Within BLYP, Cd on the Ir site in pyrite-type IrO₂ (site fraction 1/16) (remark: doubtful: it includes the strain energy of another functional's geometry) is found to have a substitution energy of 0.22 eV.

Within optB88-vdW, Sb substituting for P in LaPS (space group Pnma) (1 in 8) (remark: doubtful: it includes the strain energy of another functional's geometry) is found to have a substitution energy of 0.57 eV.

Within DFT-r2SCAN, Si on the Al site (site 2 of 2) in Ga₂Al₂BAs₅ (space group R3m, no. 160) (site fraction 1/8) (remark: doubtful) is found to have a substitution energy of 1.89 eV.

Pt on the Ni site in NbFeIrNi (space group Pmmm, no. 47) (site fraction 1/8) was studied in DFT-PBEsol, where its substitution energy equals -0.40 eV.

Within r2SCAN+SOC, Pb on the In site (16-fold site) in In₆Al₇ (space group R-3m, no. 166) (site fraction 1/24) is found to have a substitution energy of 0.22 eV.

Hg substituting for Cd (next to 3 S and 1 Se) in Cd6S4SeTe (space group R3) (1 in 12) was studied in MACE-MPA-0+D3(BJ) (machine-learned potential), where its substitution energy equals 0.90 eV.

Within DFT-HSE06, Mo substituting for Cr in SrMnCr2O8 (space group P-3) (1 in 6) (remark: not the ground state; doubtful: it includes the strain energy of another functional's geometry) is found to have a substitution energy of -2.01 eV.

P on the Se site (site 2 of 3) in Zn₅S₂Se₃ (space group Cm, no. 8) (site fraction 1/9) was studied in DFT-PBEsol, where its substitution energy equals 1.78 eV.

Within optB88-vdW, Ru on the In site in InGaS₃ (space group P6₁, no. 169) (site fraction 1/6) (remark: doubtful: it includes the strain energy of another functional's geometry) is found to have a substitution energy of 1.86 eV.

Ag on the Zn site (6-fold site) in ordered inverse spinel Zn₂TiO₄ (site fraction 1/8) was studied in DFT-PBEsol, where its substitution energy equals 3.53 eV.

Ag on the Au site (14-fold site) in BaAu₈Zn₄ (space group C2/m, no. 12) (site fraction 1/16) was studied in DFT-PBEsol, where its substitution energy equals 0.12 eV.

In on the Sb site in Ba₆PtSb₂ (space group P31m, no. 157) (site fraction 1/6) was studied in DFT-HSE06 (remark: doubtful: it includes the strain energy of another functional's geometry), where its substitution energy equals 1.74 eV.

Within r2SCAN+SOC, Pb on the Al site in Cu₂Al₂S₃Se (space group C2, no. 5) (site fraction 1/8) is found to have a substitution energy of 3.16 eV.

Within r2SCAN+D3(BJ), Bi substituting for Ge in CuTiGe (space group I4/mmm) (1 in 18) is found to have a substitution energy of 1.95 eV.

Within r2SCAN+rVV10, Cu substituting for Fe (next to 8 Fe) in Fe3Al (space group Fm-3m) (1 in 24) (remark: doubtful: it includes the strain energy of another functional's geometry) is found to have a substitution energy of 0.61 eV.

Within DFT-PBEsol, Sr on the Cd site in zincblende CdS (space group F-43m, no. 216) (site fraction 1/16) is found to have a substitution energy of -2.23 eV.